Calculated properties

We ran ωB97X-D3(BJ) on gaseous MoO2H⁻ (triplet, anion of: hydridodioxomolybdenum) and found that its distance from the molybdenum centre to a ligand oxygen atom is 1.730 angstrom, its Mo–H distance is 1.784 angstrom, its θ(H–Mo–O) is 116 ° and its θ_O-Mo-O is 127 °. We ran ωB97X-D3(BJ) on gaseous MoO2Cl2(NHMe2)⁻ (doublet, anion of: dichloro(dimethylamine)dioxomolybdenum) and found that its distance from the molybdenum centre to a ligand oxygen atom is 1.714 angstrom, its minimum center–ligand bond length r(Mo–Cl) is 2.392 angstrom, its maximum centre-to-ligand Mo–Cl distance is 2.410 angstrom, its Mo–N distance is 2.332 angstrom, its θ_Cl-Mo-Cl is 93 ° and its narrowest Cl–Mo–N angle is 82 °. When gaseous Mo(OEt)⁺ (quintet, cation of: ethoxomolybdenum) is calculated with ωB97X-D3(BJ), the Mo–O distance is 1.796 angstrom. We ran PBE0-D3(BJ) on gaseous Mo(O)HBr3 and found that its coordination bond length Mo-O, central atom to ligand is 1.641 angstrom, its coordination bond length Mo-H, central atom to ligand is 1.660 angstrom, its coordination bond length Mo-Br, central atom to ligand is 2.418 angstrom, its IAO charge on the central Mo is 1.22 e and its central-atom Mo charge from Bader charge analysis is 2.06 e. We ran ωB97X-D3(BJ) on gaseous MoOCl(NEtMe)⁺ (doublet, cation of: chloro(ethylmethylamido)oxomolybdenum) and found that its Mo–O distance is 1.630 angstrom, its Mo–Cl distance is 2.215 angstrom, its Mo–N distance is 1.871 angstrom, its θ(Cl–Mo–N) is 132 °, its θ(Cl–Mo–O) is 118 ° and its θ(N–Mo–O) is 110 °. When gaseous MoOI2 (name: diiodooxomolybdenum) is calculated with ωB97X-D3(BJ), the Mo–O distance is 1.636 angstrom, the distance from the molybdenum centre to a ligand iodine atom is 2.585 angstrom, the θ_I-Mo-I is 122 ° and the θ(I–Mo–O) is 119 °. We ran r²SCAN on the Mo_Al + O_i defect complex in tetragonal CuAl₂ (I4/mcm) (structure: θ phase, supercell size: 96 sites) and found that its Mo–O interatomic distance (most energetically favourable geometry identified) is 3.68 angstrom. When gaseous Mo(OMe)3⁻ (triplet, anion of: trimethoxomolybdenum) is calculated with ωB97X-D3(BJ), the distance from the molybdenum centre to a ligand oxygen atom is 1.936 angstrom and the θ_O-Mo-O is 120 °. When the gas-phase reaction MoOF4 + HOSiH2OSiH2OH → MoO(OSiH2OSiH2OH)F3 + HF (second reactant: a molecular model of a pair of neighbouring silanols; surface modeled: silica) is calculated with ωB97X-D3(BJ) (remark: the new group bends back onto the metal, which a surface may not allow), the length of the newly formed Mo–O bond in the first product is 1.85 angstrom, the Mayer bond order between the newly bonded Mo and O atoms in the first product is 0.96 and the net atomic charge of Mo in the first product by Hirshfeld partitioning is 1.05 e. We ran ωB97X-D3(BJ) on gaseous Mo(OH) (name: hydroxomolybdenum) and found that its Mo–O distance is 1.924 angstrom. We ran ωB97X-D3(BJ) on gaseous MoO2Cl2(NMe3)⁻ (doublet, anion of: dichlorodioxo(trimethylamine)molybdenum) and found that its distance from the molybdenum centre to a ligand oxygen atom is 1.713 angstrom, its minimum center–ligand bond length r(Mo–Cl) is 2.387 angstrom, its maximum centre-to-ligand Mo–Cl distance is 2.402 angstrom, its Mo–N distance is 2.382 angstrom, its θ_Cl-Mo-Cl is 92 ° and its narrowest Cl–Mo–N angle is 85 °. When the gas-phase protolysis MoCp(CO)2(NO) + HCOOH → Mo(HCOO)(CO)2(NO) + CpH is calculated with ωB97X-D3(BJ), the length of the newly formed Mo–O bond in the first product is 2.19 angstrom, the Mayer bond order between the newly bonded Mo and O atoms in the first product is 0.82, the net atomic charge of Mo in the first product by Hirshfeld partitioning is 0.52 e, the length of the newly formed H–C bond in the second product is 1.11 angstrom and the Mayer bond order of the new H-C bond in the second product is 0.92. We ran ωB97X-D3(BJ) on gaseous MoO2Cl⁻ (triplet, anion of: chlorodioxomolybdenum) (remark: a ground state's spin is unsure) and found that its distance from the molybdenum centre to a ligand oxygen atom is 1.722 angstrom, its Mo–Cl distance is 2.392 angstrom, its θ(Cl–Mo–O) is 118 ° and its θ_O-Mo-O is 124 °. We ran ωB97X-D3(BJ) on gaseous MoO2Cl(NH2) (name: amidochlorodioxomolybdenum) and found that its distance from the molybdenum centre to a ligand oxygen atom is 1.668 angstrom, its Mo–Cl distance is 2.268 angstrom, its Mo–N distance is 1.913 angstrom, its θ(Cl–Mo–N) is 110 °, its θ(Cl–Mo–O) is 110 ° and its narrowest N–Mo–O angle is 108 °. We ran B3LYP-D4/C-PCM on the transition state in the aqueous cleavage of the Mo-O bond of MoO2(OH)-OMoO2OH (a cluster model of MoO3) by water (helped by NH3) (3 further explicit waters, etchant at 1 mol/L, hydrolysis; at this point: Mo-O breaks and H transfer) and found that its Mo–O distance to the leaving group is 2.589 angstrom and its imaginary frequency magnitude is 675 cm-1. When the gas-phase reaction MoOCl4 + Si(OCH3)(OSiH3)3 → MoO(CH3O)Cl3 + SiCl(OSiH3)3 (second reactant: a molecular model of a methoxy group; surface modeled: silica) is calculated with ωB97X-D3(BJ), the length of the newly formed Mo–O bond in the first product is 1.82 angstrom, the Mayer bond order between the newly bonded Mo and O atoms in the first product is 1.12, the net atomic charge of Mo in the first product by Hirshfeld partitioning is 0.86 e, the length of the newly formed Si–Cl bond in the second product is 2.06 angstrom, the Mayer bond order of the new Si-Cl bond in the second product is 1.12 and the Hirshfeld charge q(Si) at the reaction site of product 2 is 0.57 e. We ran ωB97X-D3(BJ) on the gas-phase reaction MoCl5 + Si(OH)(OSiH3)3 → Mo(OH)Cl4 + SiCl(OSiH3)3 (second reactant: a molecular model of a lone silanol; surface modeled: silica) and found that its length of the newly formed Mo–O bond in the first product is 1.82 angstrom, its Mayer bond order between the newly bonded Mo and O atoms in the first product is 1.14, its net atomic charge of Mo in the first product by Hirshfeld partitioning is 0.74 e, its length of the newly formed Si–Cl bond in the second product is 2.06 angstrom, its Mayer bond order of the new Si-Cl bond in the second product is 1.12 and its Hirshfeld charge q(Si) at the reaction site of product 2 is 0.57 e. When the second transition state in the aqueous cleavage of the Mo-O bond of MoO2(OH)-OMoO2OH (a cluster model of MoO3) by Cl⁻ (3 further explicit waters, etchant at 1 mol/L, a path on which the metal first binds the new group; at this point: Mo-O breaks) is calculated with B3LYP-D4/C-PCM (remark: the vibrations don't confirm a saddle), the Mo–O distance to the leaving group is 3.107 angstrom and the imaginary frequency magnitude is 18 cm-1. We ran B3LYP-D4/C-PCM on the first transition state in MoO₃ etching by aqueous HF with H₃O⁺, modeled as Mo-O bond breaking in the MoO₂(OH)-OMoO₂OH cluster (3 further explicit waters, etchant at 1 mol/L, its parts already together, a path on which the metal first binds the new group; at this point: Mo-F forms and H transfer) and found that its Mo–O distance to the leaving group is 1.872 angstrom, its imaginary frequency magnitude is 68 cm-1, its bond-forming Mo–F distance is 3.219 angstrom and its entering group–reaction centre–leaving group angle is 72 °. When the transition state of the gas-phase oxygen transfer MoO2Cl2 + CO → MoOCl2 + CO2 (reaction in the triplet state) is calculated with ωB97X-D3(BJ), the length of the Mo-O bond being cleaved is 1.94 angstrom, the bond order (Mayer) of the Mo–O bond undergoing cleavage is 0.82, the r(C–O) for the bond being formed is 1.89 angstrom and the forming-bond C-O Mayer BO is 0.30. When the MoO₂(OH)-OMoO₂OH cluster model of MoO₃ at the second transition state of Mo–O cleavage by F⁻(aq) (3 further explicit waters, etchant at 1 mol/L, a path on which the metal first binds the new group; at this point: Mo-O breaks) is calculated with B3LYP-D4/C-PCM (remark: the vibrations don't confirm a saddle), the Mo–O distance to the leaving group is 3.444 angstrom.